Computed values

formula & symmetry & case & theory & remark & result \\
\hline
half-Heusler TiIrAs & F-43m & - & DFT-PBEsol & - & stiffness matrix element C44 80.63 GPa; polycrystalline Poisson's ratio ν (Hill average) 0.343; longitudinal sound speed in the polycrystalline material 5.146 km/s; S-wave velocity of the polycrystalline material 2.518 km/s; θ_D^el 327.9 K \\
trigonal Sr3Se2Te & P-3m1, #164 & - & DFT-r2SCAN & - & harmonic mean of the directional hole effective masses 0.504 mₑ \\
TiAl3-type Ga3Nb & - & +0.8% uniaxial strain along [001] & DFT-HSE06 & - & calculated band gap 0.0 eV \\
cubic Sc2PtPd intermetallic & Fm-3m, #225 & - & DFT-PBEsol & - & calculated band gap 0.0 eV \\
rhombohedral nickel cobalt oxide (NiCoO2) & R-3m, #166 & - & CHGNet 0.3.0 (machine-learned potential) & - & lowest zone-center optical phonon frequency (negative if imaginary) 67.83 1/cm \\
AgZn2InO4 & I-42m & -2% uniaxial strain along [110] & DFT-r2SCAN & - & lowest zone-center optical phonon frequency (negative if imaginary) 47.97 1/cm \\
trigonal hafnium molybdenum oxide (HfMo2O8) & P-3m1, #164 & -1.2% biaxial strain in the (0001) plane & vdW-DF2 & - & mean atomic volume 17 A^3/atom \\
triclinic Ba2Ca2GaSn intermetallic & P-1, #2 & - & PET-OMAD-S (machine-learned potential) & - & formation energy -0.4 eV atom⁻¹ \\
cubic lithium hafnium iridium silicide (LiHfIrSi) & F-43m, #216 & - & DFT (LDA) & - & mean atomic volume 14 A^3/atom \\
tetragonal LaScCu2 intermetallic & P4/mmm, #123 & - & DFT-PBEsol & - & formation energy -0.2 eV atom⁻¹ \\
orthorhombic tantalum carbide (TaC) & Cmcm, #63 & on the lattice of TaB & DFT-HSE06 & - & density of states N(E) averaged over approximately E_F ± 0.2 eV 0.385 states/eV per atom; Fermi-surface average of v_F 7.518 10⁵ m/s \\
orthorhombic RuRh3 intermetallic & Cmmm, #65 & - & TPSS & - & mean atomic volume 14 A^3/atom \\
tetragonal indium gallium aluminum antimonide (InGaAl2Sb4) & I-4, #82 & - & DFT-r2SCAN & without LO-TO splitting & highest phonon wavenumber at q = 0 (without LO–TO splitting) 321 1/cm \\
GdOF & P4/nmm & - & SevenNet-0 (machine-learned potential) & without LO-TO splitting & highest phonon wavenumber at q = 0 (without LO–TO splitting) 514 1/cm \\
monoclinic CdCu2SiSSe3 & Cm, #8 & - & EV93 & - & average electron effective mass 0.16 mₑ \\
tetragonal Mg2Rb2PAs & P4mm, #99 & - & PET-OMAD-S (machine-learned potential) & - & modulus of rigidity (Hill average) 17.46 GPa; aggregate Young's modulus Y (VRH) 42.79 GPa; stiffness matrix element C11 63.28 GPa; stiffness matrix element C12 9.72 GPa; stiffness matrix element C13 14.86 GPa; stiffness matrix element C33 34.84 GPa \\
trigonal PbCdSeTe & P3m1, #156 & at 1.5 GPa & r²SCAN+D3(BJ) & doubtful: the gap is so narrow that the bands may be crossed or inverted & calculated minimum direct band gap 0.133 eV \\
tetragonal Mg2STe & I-42d, #122 & at 3 GPa & DFT-PBEsol & without LO-TO splitting & highest phonon wavenumber at q = 0 (without LO–TO splitting) 371 1/cm \\
alpha-SnS & - & -1.5% biaxial strain in the (001) plane & MACE-MPA-0 (machine-learned potential) & - & energy relative to the unstrained structure 1.057 meV/atom; half-trace of the in-plane stress tensor (compression negative) -0.453 GPa \\
tetragonal MoCs2OBr5 & I4mm, #107 & +1.5% biaxial strain in the (001) plane & DFT-PBEsol & - & magnetic moment per atom 0.1 μ_B/atom \\
hexagonal ScNiAl intermetallic & P63/mmc, #194 & - & DFT-HSE06 & - & calculated band gap 0.0 eV \\
tetragonal sodium lithium telluride (NaLi3Te2) & P-4m2, #115 & - & TASK & - & harmonic mean of the directional hole effective masses 0.697 mₑ \\
rhombohedral Ru2Ag intermetallic & R32, #155 & - & DFT-PBEsol & - & bulk resistivity × MFP, c direction 13.40 10⁻¹⁶ Ω m² \\
orthorhombic HfTiNb6 intermetallic & Cmmm, #65 & - & SOGGA & - & density of states N(E) averaged over approximately E_F ± 0.2 eV 1.599 states/eV per atom \\